DFT results

compound  space group  theory  result
Sc3GaC  Pm-3m  DFT-r2SCAN  E_f -0.79 eV per atom
rhombohedral In5Lu5Te8Se2  R-3m  DFT-r2SCAN  E_f -1.13 eV per atom
TlYTe2  R-3m  DFT-r2SCAN  shear elastic modulus 21 GPa; E 51 GPa
monoclinic Al3ZnGeN5  Cm  DFT-r2SCAN  theoretical energy gap 2.26 eV